Compound, System, Method, Remark, Ground-state intrinsic atomic orbital charge q_IAO of Si [e]
SiO2/Si(001) (model 2), Si atom (bonded to 3 O at 1.60 to 1.77 Å and 1 Si at 2.35 Å; 2.5 Å from the defect's centre; 0.6 Å into the amorphous SiO2 from the interface) at a Si dangling bond (backed by three O) (charge +1; 1.5 Å into the amorphous SiO2 from the interface) in a stack, HSE06, one small model of the interface, 1.38